Mg2SnSe4 [Pnma]
functional: r2SCAN+rVV10
net moment: 0.00 μB per atom